Simulation summary

[rev-vdW-DF2] (0001) face of bare ruthenium, ordered monolayer of the phosphonic acid C6H2F5O3P (R-PO(OH)2 → RPO3H* + ½ H2, R = pentafluorophenyl), surface density 2.65 molecules per nm², 1 in each cell (remark: this kind of calculation missed its lab check; such changes were mostly too negative): work function shift ΔΦ on coating = -0.76 eV
[HISS] 4H-SiC, (C_Si + P_Si) complex, both defects at cubic (k) sites of the Si sublattice, net magnetic moment 1 μB when the charge is 0 and 0 μB when it is -1 (remark: one charge is never the lowest (negative U); such barriers missed their lab check, and real ones can be far lower): classical barrier to electron trapping by the defect in charge state 0, from configuration-coordinate curves = 0.06 eV, electron capture barrier from Marcus theory (initial charge state 0) = 0.07 eV, non-radiative hole-capture barrier by Marcus theory, starting from charge state -1 = 2.10 eV
[r2SCAN+rVV10//rev-vdW-DF2] the reaction CH3C(CH2)OH* → CH3C(CH)OH* + H* on Ir(100) (remark: not checked against measurements): energy change of the surface reaction, each species adsorbed on its own = -0.42 eV
[r2SCAN-D4//ωB97X-D3(BJ)] the gas-phase ligand exchange RuHCl3 + BH3 → RuH2Cl2 + BH2Cl (remark: not checked against measurements; a ground state's spin is unsure; one step's saddle wasn't found in DFT): relative enthalpy of the triplet transition state for step 2 of 2 at 298 K (separated reactants = 0) = -112.5 kJ/mol
[DD-PBE0 on HSE06 geometries] ZB InP, (Mg_In + P_In) complex, charge 0, spin 1/2, about C1 symmetry, nucleus: Mg with 4 P at 2.50 to 2.64 Å, part of the defect, 4.78 Å from the atom with the most spin: ²⁵Mg nuclear quadrupole coupling constant = 4.87 MHz, spin density integrated over the atom's Voronoi cell = 0.001 electrons
[RPBE//r2SCAN+rVV10] AlN(10-10), with one NH2 on each top Al and one H on each top N, reaction N-H* + ZrCl4 → N-ZrCl3* + HCl (first ligand exchange), 0.93 nm² cell (remark: not checked against measurements): reactant Ead (negative for exothermic adsorption) = -0.35 eV
[r2SCAN] rearranged form of amorphous Si3N4 with F and NH, one impact of a neutral 25 eV Ne atom, incident along the normal, on a line that passes 1.77 Å from H 0.7 Å above the top and 1.30 Å from N at the top, slab at 0 K, at the moment of the greatest force on the projectile (remark: not checked against measurements; one trajectory, not a mean; a learned potential made the glass): potential energy relative to the slab at rest and the projectile at infinity = 12.88 eV
[PBE0-D3(BJ)//ωB97X-D3(BJ)] product-side complex in the gas-phase protolytic ligand exchange GaClF2 + HCl → GaCl2F + HF, total electron spin 0 (remark: not checked against measurements): enthalpy at 298 K with respect to the infinitely separated reactants = -72.3 kJ/mol
[binary-encounter-Bethe (BEB) theory on G0W0 levels//ωB97X-D3(BJ)] gaseous In(CH2Ph)Cl2, name: (benzyl)dichloroindium (remark: not checked against measurements): total ionisation cross section σ_ion for 10 eV electrons = 0.277 Å², total ionisation cross section σ_ion for 12 eV electrons = 1.24 Å², total ionisation cross section σ_ion for 15 eV electrons = 4.60 Å², total ionisation cross section σ_ion for 20 eV electrons = 10.7 Å², total ionisation cross section σ_ion for 30 eV electrons = 19.2 Å², total ionisation cross section σ_ion for 50 eV electrons = 26.1 Å²
[HISS] As vacancy close to the interface between Al2O3 and the As-terminated GaAs(001) surface, 6.5 Å into the GaAs from interface 1, the upper As-terminated (001) face of GaAs against Al2O3, at a site bonded to 4 Ga, Fermi level at the VBM of GaAs, against grey As (remark: one site in one model; the defect moves or rebonds away from this site; not converged with the cell's size; not checked against measurements): ΔEf, charge state -2 = 6.29 eV, ΔEf, charge state -3 = 6.99 eV
[r2SCAN ΔSCF on r2SCAN+rVV10 geometries] amorphous SiO2 surface with OSiMe3 and OH densities of 2.1 and 2.1 nm⁻², respectively, C atom (in C5H10O2; bonded to 4 C) of reacted tBuCOOH (turned into C6H13O2 (with CH3 from the slab, on Si)), adsorbed at a surface density of 0.69 × 10¹⁴ per cm² (remark: its lab check passed, but had no case like this; one small patch, and a learned potential made the glass; the surface is metastable, as it has a lower form; other products may be lower): C 1s BE (vs. E_vac of the adsorbate-free surface, one-point calibration to experiment) = 289.66 eV
[r2SCAN+rVV10] SrO-terminated SrMoO3(001) top electrode / P4mm BaTiO3(001) / SrO-terminated SrRuO3(001) bottom electrode stack in short circuit, 17 cation planes thick, ending in TiO2, cubic perovskite SrRuO3 and cubic perovskite SrMoO3 strained to fit the film, abrupt single-domain model, polarized away from the top interface, at the interface that the polarization points away from (remark: not checked against measurements): distance between the film's outermost cation plane and the first electrode plane = 1.95 Å, rumpling of the electrode's first atomic plane = 0.16 Å, electrode Bader charge (half nearest the interface) = 2.12 e/nm², Bader atomic charge averaged over the film's outermost O atoms = -1.32 e, maximum height of the film's O atoms above its outermost cation plane = 0.14 Å
[optB88-vdW//rev-vdW-DF2] the reaction MoO2Br2* → MoOBr2* + O* on Si-terminated tetragonal MoSi2(112) precovered with 6.5 CH3 per nm², 1.24 nm² cell (remark: the same calculation in rev-vdW-DF2 missed its lab check on clean surfaces' barriers; the layer has a lower arrangement that the search missed; the saddle has no imaginary mode on a rigid slab; the surface itself rearranges; the layer rearranges into a higher form than its reference, and a lower one may exist; may include a further rebuilding of the surface): apparent activation barrier, referenced to the gas-phase reactant = -1.28 eV, ΔΔE_TS (covered − clean, each vs. gas phase) = 1.45 eV
[harmonic transition-state theory on optB88-vdW//rev-vdW-DF2] reaction Si2H6* → 2 SiH3* on Si-terminated C54-TiSi2(111) precovered with 15.4 F per nm², 1.36 nm² surface supercell (remark: the same calculation in rev-vdW-DF2 missed its lab check on clean surfaces' barriers; the surface itself rearranges; the layer rearranges into a lower form than its reference; it may split as it lands; the layer has a lower arrangement that the search missed; counts from the reactant's rearranged layer; the top may be too high, as its layer is in a higher form than the reactant's; may include a further rebuilding of the surface; only an estimate, as no saddle converged): log10 of the rate constant of the forward reaction in s⁻¹ at 200 °C = -19.0, log10 of the rate constant of the forward reaction in s⁻¹ at 300 °C = -13.4, log10 of the rate constant of the forward reaction in s⁻¹ at 400 °C = -9.4
[r2SCAN+rVV10] hydroxylated anatase TiO2(001) surface (4.7 terminal OH/nm²), C atom (in C12H21O2Ti; bonded to 3 H and C; one of 5 alike) of the adsorbed product of the step O-H* + Ti(C5Me5)(OMe)3 → O-Ti(C5Me5)(OMe)2* + MeOH, adsorbed at a surface density of 0.78 × 10¹⁴ per cm² (remark: the real surface's full reconstruction is left out; the product may have lower forms): bond distance R(C–H) = 1.09 Å, bonded C–C distance = 1.49 Å, vertical position with respect to the top non-H surface atom prior to adsorption = 4.2 Å
[r2SCAN+rVV10] PH3 on clean monoclinic ZrO2(001), 0.93 intact molecules per nm² (remark: the surface is metastable, as it has a lower form): shortest bond from adsorbate P to surface Zr = 2.91 Å, largest Δr(P–H) upon adsorption = -0.016 Å